Simulation summary

monoclinic Cu2GeS3 (space group Cc) was studied in hybrid DFT (HSE06), where its shortest distance from Ge to its first shell of neighbours equals 2.188 Å and its longest distance from Ge to its first shell of neighbours equals 2.331 Å.

Within DFT (r2SCAN), ordered Ge0.8Si0.2C (space group Cm) is found to have a shortest distance from Ge to its first shell of neighbours of 1.964 Å and a longest distance from Ge to its first shell of neighbours of 2.024 Å.

Within HSE06+D3, Ge3As2Sb (space group C2/m) is found to have a shortest distance from Ge to its first shell of neighbours of 2.438 Å and a longest distance from Ge to its first shell of neighbours of 2.656 Å.